Computed values

When Ag2In5 in C2/m is calculated with PET-MAD-S 1.6 (machine-learned potential), the atomic volume is 22.5 Å3/atom.